{"compound": "6-cation-layer rutile (P42/mnm) GeO2(101) slab in vacuum", "system": "p(2×1), both faces with 1 O replaced by 2 F apiece, per 46 Å² cell", "method": "r²SCAN+rVV10", "remark": "not checked against measurements", "surface energy (mean of both faces, relative to the crystal and free HF and H2O at 0 K) [J/m2]": 1.44, "energy relative to the bulk rutile (P42/mnm) phase and free HF and H2O at 0 K [meV per cation]": 346.5, "energy change from the bare film (per O replaced by 2 F, taking up HF and giving off H2O, negative if favorable) [eV]": -1.811, "magnitude of the difference between its faces' vacuum levels [eV]": 0.00, "change in ionisation energy from the bare film (from the bulk band edge, mean of both faces) [eV]": 1.53}
{"compound": "reaction Co(Me-amd)2* → Co(CH3NC(CH3)NCH2)(Me-amd)* + H* on Co/Si-terminated CoSi(100) precovered with 6.4 Cl per nm²", "system": "1.56 nm² cell, Me-amd: N,N'-dimethylacetamidinate", "method": "rev-vdW-DF2", "remark": "this method missed its lab check on clean surfaces' barriers; the barrier may be far too high, as the path may not begin at the reactant's lowest pose; the surface itself rearranges; the layer rearranges into a higher form than its reference, and a lower one may exist; the barrier may be too low, as DFT didn't follow the whole path", "activation barrier from the adsorbed reactant [eV]": 0.93, "energy of the transition state relative to the gas-phase reactant [eV]": -1.91}
{"compound": "amorphous InGaZnO4 with 6.9 OH per nm²", "system": "band of the Al-Cl stretch of Cl bonded to Al (one mode per cell) at the reacting site before the step O-AlCl2* + H2O → O-AlCl(OH)* + HCl (earlier: AlCl3 monomer binds at O-H and loses Cl as HCl), 1.2 nm² cell", "method": "DFT-PBEsol", "remark": "not checked against measurements; one small patch, and a learned potential made the glass; rough, from few k-points", "infrared intensity (per cell, summed over both in-plane directions) [km/mol]": 11}
{"compound": "In2O3 (amorphous)", "system": "In atom (bonded to 6 O; 3.96 Å from the defect) at interstitial H (charge +1; as a hydroxyl; nearest metals In at 2.6 Å, In at 2.7 Å, In at 2.8 Å, In at 2.9 Å and In at 2.9 Å)", "method": "DFT-r2SCAN", "remark": "such values missed their lab check, which had only other elements; a learned potential made the glass", "quadrupole coupling C_Q of ¹¹⁵In [MHz]": 213, "field-gradient asymmetry η": 0.78}
{"compound": "In-Ga-Zn oxide (amorphous, 1:4:1 metal atomic ratio)", "system": "metal atom (of those within 4 Å) whose 1s level changes most at interstitial H (charge +1)", "method": "DFT-r2SCAN", "remark": "such values missed their lab check; a learned potential made the glass; some sites include a lasting rearrangement of the glass", "size of the quadrupole coupling C_Q of ⁶⁷Zn (mean over 5 sites where that is Zn) [MHz]": 24.7, "size of the quadrupole coupling C_Q of ⁶⁷Zn (lowest of 5 sites where that is Zn) [MHz]": 9.9, "size of the quadrupole coupling C_Q of ⁶⁷Zn (highest of 5 sites where that is Zn) [MHz]": 43.9, "scatter (1σ) of the size of the quadrupole coupling C_Q of ⁶⁷Zn (over 5 sites where that is Zn) [MHz]": 14.3, "size of the quadrupole coupling C_Q of ⁷¹Ga (mean over 24 sites where that is Ga) [MHz]": 19.3, "size of the quadrupole coupling C_Q of ⁷¹Ga (lowest of 24 sites where that is Ga) [MHz]": 10.4}
{"compound": "monoclinic hafnium(IV) oxide", "system": "V_Hf-S_O, charge -1, spin 1/2, on the O site with 3 Hf at a mean 2.08 Å, about C1 symmetry, nucleus: O with 3 Hf at 2.03 to 2.18 Å, 5.01 Å from the atom with the most spin", "method": "r²SCAN on HSE06 geometries", "remark": "this charge is never the stable one", "net spin on the atom (in its Voronoi cell) [electrons]": 0.011}
{"compound": "Mo2C (molybdenum hemicarbide)", "space_group": "Pbcn", "system": "S hopping between interstitial positions, in its stable configuration S displaces C and occupies its site, along [001], where diffusion is fastest, H2S and H2 partial pressures of 1 bar each, dilute limit assumed, compound formation neglected", "method": "r²SCAN + harmonic transition-state theory", "remark": "not checked against measurements; the lowest interstitial has a host atom off its site, which may take a high barrier to reach; in the undisturbed crystal it would dissolve less, bind to vacancies more strongly and perhaps move faster; one saddle of the network is mostly a move of host atoms, with an assumed prefactor; reaching this path from the most stable site may cost more", "log10 of the permeability in atoms/(m s) (100 °C)": -39.2, "log10 of the permeability in atoms/(m s) (400 °C)": -13.1, "log10 of the permeability in atoms/(m s) (800 °C)": -0.9}
{"compound": "AlN(0001), with three F for every four top Al atoms", "system": "surface Al atom (bonded to 3 N and F; 1.8 Å below the adsorbate-free surface's top heavy atom) beside intact adsorbed CO, coverage 1.00 per nm²", "method": "HSE06 ΔSCF on r²SCAN+rVV10 geometries", "remark": "its lab check passed, but had no case like this; the slab has an unscreened polarization field; the slab's own field lowers the top's lines by roughly 0.55 eV against the substrate's; a bond of the surface opens", "core-level Al 2p3/2 binding-energy shift (relative to the substrate's own line) [eV]": 1.08}
{"compound": "In-Ga-Zn oxide (amorphous, 1:3:6 metal atomic ratio)", "system": "Zn atom (bonded to 4 O; 2.65 Å from the defect) at interstitial H (charge +1; as a hydroxyl; nearest metals Zn at 2.3 Å, Zn at 2.4 Å, Ga at 2.5 Å, Zn at 2.6 Å and Ga at 2.7 Å)", "method": "DFT-r2SCAN", "remark": "such values missed their lab check; a learned potential made the glass", "quadrupole coupling C_Q of ⁶⁷Zn [MHz]": 28.3, "field-gradient asymmetry η": 0.28}
{"compound": "Ti5Si3", "space_group": "P63/mcm", "system": "Mn5Si3-type structure, in shear on (01-10) along [2-1-10], other stresses relaxed", "method": "DFT-r2SCAN", "remark": "run without spin, though a magnetic state lies lower at the highest stress", "lowest phonon frequency (of the zone-centre optical modes, negative if imaginary, at 28% shear strain) [THz]": 1.58}
{"compound": "short-circuited Rh/o-Hf0.5Zr0.5O2/Rh heterostructure (polar Pca2_1 phase, all layers (111)-oriented)", "system": "6 cation planes thick, ordered alloy, fcc Rh strained to fit the film, abrupt single-domain model, polarization counted from cubic fluorite, with 1/2 O added for each outermost cation at its top interface, polarized toward the top interface, at the interface that the polarization points away from", "method": "r²SCAN+rVV10", "remark": "not checked against measurements", "areal density of contacts from the film's O to the electrode's Rh [per nm²]": 11.0, "shortest length of contacts from the film's O to the electrode's Rh [Å]": 1.97, "mean length of contacts from the film's O to the electrode's Rh [Å]": 2.16, "areal density of contacts from the film's Zr to the electrode's Rh [per nm²]": 17.7, "shortest length of contacts from the film's Zr to the electrode's Rh [Å]": 2.96, "mean length of contacts from the film's Zr to the electrode's Rh [Å]": 3.47}
{"compound": "N vacancy near the interface of SiO2 on Si3N4 (model 2)", "system": "within a-Si3N4, 6.3 Å beyond interface 2, first shell of 3 Si", "method": "TASK", "remark": "one site in one model; the glass itself may hold the carrier; its rebonding leaves an atom further out short of a bond; the same calculation in HSE06 missed its lab check", "transition level above valence band of amorphous Si3N4 (+3/+2) [eV]": 0.16}
{"compound": "rhombohedral LaAlO3", "space_group": "R-3c", "system": "vacancy of La, net spin 2 μB at charge -1 and 1 μB at charge -2", "method": "DD-r²SCAN", "remark": "such values missed their lab check", "vertical emission energy if radiative (electron capture at charge -1) [eV]": 3.72, "vertical photoionization energy (hole release from charge -1) [eV]": 2.53}
{"compound": "reaction Ni(Me-amd)2* → Ni(CH3NC(CH3)NCH2)(Me-amd)* + H* on Al/Ni-terminated NiAl(110) precovered with 5.5 C2H5 per nm²", "system": "1.64 nm² cell, Me-amd: N,N'-dimethylacetamidinate", "method": "rev-vdW-DF2", "remark": "this method missed its lab check on clean surfaces' barriers; the barrier may be far too high, as the path may not begin at the reactant's lowest pose; counts from the reactant's rearranged layer; the top may be too high, as its layer is in a higher form than the reactant's; the search may have missed a lower arrangement of the layer; getting through the layer probably has a higher barrier; it binds differently on the clean surface", "energy of the transition state less that on the clean surface, both relative to the gas [eV]": 3.21}
{"compound": "HfZrO4", "space_group": "P-1", "system": "Fe on Zr's site, an ordered alloy", "method": "DFT-HSE06", "remark": "this charge state isn't settled", "distance from the Fe atom to its nearest neighbour, O (charge +4) [Å]": 1.77, "displacement of the Fe atom from the lattice site (charge +4) [Å]": 0.41, "distance from the Fe atom to its nearest neighbour, O (charge +2) [Å]": 1.79, "displacement of the Fe atom from the lattice site (charge +2) [Å]": 0.45, "distance from the Fe atom to its nearest neighbour, O (charge -1) [Å]": 1.95, "displacement of the Fe atom from the lattice site (charge -1) [Å]": 0.12}
{"compound": "amorphous indium-gallium oxide (1:1 In:Ga)", "system": "hydroxyl's O at interstitial H (charge -1; with two electrons trapped on metals)", "method": "HSE06 ΔSCF on r²SCAN geometries", "remark": "a learned potential made the glass; without the cell's charged background, about 0.2 eV higher per unit of positive charge; some sites may ionize in a larger cell; some sites aren't minima in HSE06; most sites include a lasting rearrangement of the glass; most sites are probably less stable than at charge +1", "core-level O 1s binding-energy shift (relative to its element's mean in the defect-free film, mean over 32 sites) [eV]": 1.00, "core-level O 1s binding-energy shift (relative to its element's mean in the defect-free film, lowest of 32 sites) [eV]": 0.08, "core-level O 1s binding-energy shift (relative to its element's mean in the defect-free film, highest of 32 sites) [eV]": 2.24, "core-level O 1s binding-energy shift (relative to its element's mean in the defect-free film, mean over the 3 sites where it's bonded to 2 Ga) [eV]": 1.31, "core-level O 1s binding-energy shift (relative to its element's mean in the defect-free film, mean over the 9 sites where it's bonded to 2 In and 1 Ga) [eV]": 1.14, "core-level O 1s binding-energy shift (relative to its element's mean in the defect-free film, mean over the 7 sites where it's bonded to 3 In) [eV]": 1.01}